DFT results

Task: estimate the r²SCAN result for Nb (Im-3m) (in tension along [100], other stresses relaxed) (remark: past the first instability in r2SCAN).
Answer: minimum Nb–Nb distance at maximum stress among atoms that are neighbors in the unstrained crystal 2.95 angstrom and largest separation of initially neighboring niobium atoms at the highest stress reached 3.88 angstrom